With r²SCAN, against HSE06's band edges, we obtain for Zn_i in Ba3Sc4O9 (barium scandium oxide) (R-3m) a defect donor level below the conduction band edge of 1.49 eV and a depth of the defect's deepest level from the nearer band edge of 1.61 eV.
With a hydrogen-like model (on r²SCAN+rVV10's band mass), we obtain for Ga_i in Ga4SbAs3 (P-43m) (remark: a hydrogen-like estimate) a defect donor level below the conduction band edge of 0.01 eV and a depth of the defect's deepest level from the nearer band edge of 0.01 eV.
Calculations on H_i in marcasite iron disulfide with r²SCAN, against HSE06's band edges yield a defect donor level below the conduction band edge of 0.84 eV, a depth of the defect's deepest level from the nearer band edge of 0.84 eV, an acceptor ionization energy of 1.39 eV and a formation energy of H_i⁺ at the VBM of 1.23 eV.
Calculations on Pd_In in brownmillerite In2Sr2O5 (Ima2) with r²SCAN, against HSE06's band edges yield a defect donor level below the conduction band edge of 0.99 eV, an acceptor ionization energy of 1.86 eV, a depth of the defect's deepest level from the nearer band edge of 0.99 eV, a defect emission peak energy of 0.41 eV and a classical carrier capture barrier ΔE_b of 0.05 eV.
With r²SCAN+rVV10, against HSE06's band edges, we obtain for Cl_i in Ga4CdSb4S (R3m) a defect donor level below the conduction band edge of 0.60 eV, an acceptor ionization energy of 0.16 eV and a depth of the defect's deepest level from the nearer band edge of 0.16 eV.
With r²SCAN, against HSE06's band edges, we obtain for As_S in thulium(III) sulfide (P21/m) (remark: 4f levels left out) a defect donor level below the conduction band edge of 0.85 eV, an acceptor ionization energy of 1.19 eV and a depth of the defect's deepest level from the nearer band edge of 0.85 eV.
Calculations on Pb_Bi in Bi14O24S (Cm) with r²SCAN, against HSE06's band edges yield a defect donor level below the conduction band edge of 2.75 eV, a depth of the defect's deepest level from the nearer band edge of 1.19 eV and a dopant acceptor level above the VBM of 1.19 eV.
With r²SCAN, against HSE06's band edges, we obtain for interstitial Co in HfZrO4 (P-4m2) a defect donor level below the conduction band edge of 1.08 eV, an acceptor ionization energy of 5.28 eV and a depth of the defect's deepest level from the nearer band edge of 2.81 eV.